First-principles data

We ran transition-state theory on r2SCAN+rVV10 on the reaction MoO2(acac)2 → MoO2(acac)* + acac* (MoO2(acac)2 = bis(acetylacetonato)dioxomolybdenum) on amorphous TiO2 with 4.1 OH per nm² (1.46 nm² cell, gas at 10 Pa) (remark: this method missed its lab check on sticking probabilities; a higher saddle may lie on the way; a lower, reacted state exists; an unconfirmed saddle; an upper limit; one patch of a glass that a learned potential made) and found that its Arrhenius activation energy of the reaction from the adsorbed state (250 °C) is 0.64 eV, its log10 of the prefactor of the reaction from the adsorbed state in s⁻¹ (250 °C) is 12.1, its log10 of the rate constant of the reaction from the adsorbed state in s⁻¹ (250 °C) is 5.9, its log10 of the reverse rate constant in s⁻¹ (250 °C) is 3.9 and its log10 of the forward rate per site in s⁻¹, ignoring the reverse reaction (250 °C) is 4.1.
We ran transition-state theory on ωB97M-V//r2SCAN+rVV10 on tricarbonyl(cycloheptatriene)molybdenum adsorbed on a full inhibitor layer of butanal (bound by butanal → C4H8O*; 0.9 per nm²) on amorphous Si3N4 with surface densities of 4.3 NH2 and 4.3 NH per nm² (supercell area 1.16 nm², p_gas = 10 Pa) (remark: not checked against measurements; one patch of a glass that a learned potential made; the slab has a lower form; with estimated vibrations) and found that its log10 of the equilibrium fractional coverage by the intact molecule, ignoring reactions (250 °C) is -5.5.
We ran rev-vdW-DF2 on an adlayer of OH on Si-terminated HfSi(210) (axes b < c < a) (1.07 nm² cell) and found that its work function (9.4 per nm²) is 4.02 eV and its mean Bader charge per adsorbate (9.4 per nm²) is -0.68 e.
When HfCl4 adsorbed on GaN(10-10), with one F on each top Ga and one H on each top N (coverage 1.01 per nm², reacted: HfFCl4 (with F from the surface, on F and Ga)) is calculated with rev-vdW-DF2//r2SCAN+rVV10 (remark: not checked against measurements; other products may be lower), the reactive adsorption energy from the gas (negative if exothermic) is -1.41 eV.
We ran CCSD(T)//ωB97X-D3(BJ) on vapor-phase SiF(OH) splitting into neutral SiF and OH fragments (remark: not checked against measurements) and found that its bond dissociation energy at 0 K is 5.51 eV.
When SiClN(C(CH3)(NCH3))(CH3) adsorbed on Si-terminated MnP-type RhSi(011) (axes b < a < c) is calculated with rev-vdW-DF2, the net Bader charge on the adsorbate is 0.21 e, the work function change on adsorption (one adsorbate per 1.58 nm²) is -1.05 eV and the highest harmonic wavenumber of the adsorbate is 3086 cm-1.
We ran r2SCAN+rVV10//rev-vdW-DF2 on the MoO2Br2 + Al → MoO2Br + AlBr reaction with all species adsorbed on Mo(321) (remark: this method puts whole depositions too far uphill) and found that its reaction energy (each species adsorbed separately) is -0.14 eV.
When one Pd atom on free-standing monolayer 1H-MoSe2 with a vacancy of one Mo and all its six Se neighbours is calculated with HSE06+rVV10 on r2SCAN+rVV10 geometries (remark: the same calculation in r2SCAN+rVV10 missed its lab check; includes a lasting relaxation of the sheet; the empty opening is metastable), the binding energy (at its deepest site, against the free atom, positive if bound) is 4.61 eV, the energy relative to the free atom (at the transition state for passing through) is -3.67 eV, the energy relative to an adatom on the pristine sheet (at its deepest site) is -2.54 eV and the energy relative to an adatom on the pristine sheet (at the transition state for passing through) is -1.59 eV.
We ran HSE06 on r2SCAN geometries on a Ga atom (bonded to 4 O; to 5 O without the defect; 3.11 Å from the defect) at an O vacancy holding one H (charge -1; as H on metal; the missing O was bonded to 3 Ga; nearest metals Ga at 1.8 Å, Ga at 2.4 Å, Ga at 2.5 Å, Ga at 2.6 Å and Zn at 3.0 Å) in amorphous Ga-Zn-O with Ga:Zn = 2:1 (remark: such values missed their lab check; a learned potential made the glass; metals trap two of the electrons, and in HSE06 such forms are almost never as stable as charge +1) and found that its quadrupole coupling C_Q of ⁷¹Ga is 15.6 MHz.
When the Pd interstitial in zinc blende InP is calculated with DD-RSH-CAM, the distance from the Pd atom to its nearest neighbour, P (charge 0) is 2.47 Å.
We ran r2SCAN ΔSCF on HSE06 geometries on an O atom (bonded to 1 Si at 1.63 Å and 2 Hf at 2.26 to 2.30 Å; 1.8 Å into the amorphous SiO2 from the SiO2/HfO2 interface nearest the channel's upper face) in a stack of HfO2/SiO2/Si(001) structure with nitridation of the SiO2 layer (remark: atoms' shifts narrowly missed their lab check; one small model of the interface) and found that its core-level O 1s binding-energy shift (relative to the mean line inside the amorphous SiO2 on the channel's upper face) is -0.98 eV.
We ran binary-encounter-Bethe (BEB) theory on Hartree-Fock orbitals with an ωB97M-V threshold on gaseous i-C4H10 (name: isobutane) (remark: not checked against measurements) and found that its electron energy at the peak of the ionization cross section is 75 eV.
We ran RPBE//rev-vdW-DF2 on the surface reaction SiF4_ads → SiF3_ads + F_ads on tetragonal MoSi2(110) terminated by both Mo and Si atoms (remark: not checked against measurements) and found that its reaction energy (each species adsorbed separately) is -0.37 eV.
We ran r2SCAN + T-matrix and Boltzmann transport on a Sn-on-B substitution in cubic BAs (defects of charge +1 at 1 × 10²⁰ cm⁻³, no scattering by free electrons or holes) (remark: this method missed its lab check on dopants that give free carriers) and found that its lattice thermal conductivity at 300 K (free paths limited by boundaries to 20 nm) is 18.0 W/(m K), its lattice thermal conductivity at 300 K (free paths limited by boundaries to 100 nm) is 45.4 W/(m K) and its lattice thermal conductivity at 300 K (free paths limited by boundaries to 1000 nm) is 83.1 W/(m K).
We ran DFT (LDA) on aluminum-doped HfO2 in the polar Pca2_1 phase, Al on 6.25% of cation sites with compensating V_O on 1.56% of O sites (film orientation (001), biaxial strain -1%, alloy model: one Hf30Al2O63 SQS, domain state: single, tensor axes: 1 = long axis, 3 = P direction from the fluorite reference) (remark: not checked against measurements) and found that its piezoelectric constant d33,f of a clamped film (along its normal) is -1.82 pm/V.
We ran ωB97M-V//ωB97X-D3(BJ) on loss of a neutral Mo atom from gaseous MoCl⁺ to give Cl⁺ (remark: not checked against measurements) and found that its dissociation energy at 0 K is 8.84 eV.
We ran PBE0-D3(BJ)//ωB97X-D3(BJ) on the gas-phase dissociative electron attachment e⁻ + Zr(NMe2)3 → Zr(NMe2)2 + NMe2⁻ (remark: not checked against measurements; a ground state's spin is unsure) and found that its thermochemical threshold energy at 0 K is 3.40 eV.
We ran scalar-relativistic LDA on the Ge + Au system (two neutral atoms in free space) (state: lowest found, energy reference: free atoms) (remark: not checked against measurements) and found that its interaction energy (0.35 Å apart) is 8697.1 eV, its interaction energy (0.4 Å apart) is 5960.9 eV, its interaction energy (0.45 Å apart) is 4209.0 eV, its interaction energy (0.5 Å apart) is 3012.0 eV, its interaction energy (0.6 Å apart) is 1577.2 eV and its interaction energy (0.7 Å apart) is 881.1 eV.
We ran DD-RSH-CAM on a H-on-N substitution in h-BN and found that its distance from the H atom to its nearest neighbour, B (charge +2) is 1.45 Å, its displacement of the H atom from the lattice site (charge +2) is 0.27 Å, its distance from the H atom to its nearest neighbour, B (charge 0) is 1.17 Å, its displacement of the H atom from the lattice site (charge 0) is 1.43 Å, its distance from the H atom to its nearest neighbour, B (charge -1) is 1.16 Å and its displacement of the H atom from the lattice site (charge -1) is 1.46 Å.
When an isolated pair of neutral N and Cs atoms (lowest electronic state found, relative to the separate atoms) is calculated with scalar-relativistic Hartree-Fock (remark: not checked against measurements), the interaction energy (0.2 Å apart) is 7116.5 eV, the interaction energy (0.25 Å apart) is 4395.2 eV, the interaction energy (0.3 Å apart) is 2902.2 eV, the interaction energy (0.35 Å apart) is 2026.2 eV, the interaction energy (0.4 Å apart) is 1464.5 eV and the interaction energy (0.45 Å apart) is 1074.6 eV.
When the fourth transition state in the aqueous cleavage of the Si-N bond of Si(NH2)3-NHSi(CH3)3 (a cluster model of SiCN) by HF (3 further explicit waters, etchant at 1 mol/L, associative path; at this point: Si-N breaks) is calculated with B3LYP-D4/C-PCM, the Si-N distance (bond to the leaving group) is 2.794 Å and the magnitude of the imaginary frequency is 62 cm-1.
When the gas-phase protolysis Ru(EtCp)(dmpd) + CH3OH → Ru(CH3O)(EtCp) + Hdmpd (Hdmpd: 2,4-dimethyl-1,3-pentadiene, dmpd: 2,4-dimethylpentadienyl) is calculated with PW6B95-D3(BJ)//ωB97X-D3(BJ) (remark: the same calculation in ωB97M-V missed its lab check on activation energies; the saddle lies below the separated products), the activation enthalpy at 298 K (from separated reactants, singlet path) is 83.4 kJ/mol.
We ran DFT-HSE06 on a Hf-on-As substitution in monoclinic As2Se3 (P21/c) (occupying 4e with 3 Se neighbours at an average 2.42 Å) (remark: a charge may not be stable; this method missed its lab check) and found that its lowest stable charge is -3 e.
When the W interstitial in monoclinic HfO2 (charge -1, spin 1/2, about C1 symmetry, nucleus: O with 3 Hf at 2.13 to 2.21 Å and 1 W at 2.14 Å, 2.14 Å from the atom with the most spin) is calculated with DD-PBE0 on HSE06 geometries (remark: the sign means little, as η is near 1), the quadrupole coupling eQVzz/h of ¹⁷O is -2.64 MHz.